Simulation summary

Pd6Sb4Sr (space group P-6m2, hexagonal) was studied in r2SCAN, where its density equals 9.20 g/cm³, its energy above competing phases equals 39 meV/atom, its cohesive energy equals 3.91 eV/atom and its states at Fermi level equals 0.40 per eV per atom.

Cd2HgY (space group Cmcm, orthorhombic) was studied in r2SCAN, where its density equals 9.22 g/cm³, its energy above competing phases equals 11 meV/atom, its cohesive energy equals 2.07 eV/atom and its states at Fermi level equals 0.48 per eV per atom.

Within HSE06, GdLaO2 (space group R-3m, rhombohedral) is found to have a density of 8.57 g/cm³ and an energy above competing phases of 102 meV/atom.

Hf6N4Zn (space group Cmcm, orthorhombic) was studied in r2SCAN, where its density equals 13.20 g/cm³, its energy above competing phases equals 33 meV/atom, its cohesive energy equals 6.80 eV/atom and its states at Fermi level equals 0.33 per eV per atom.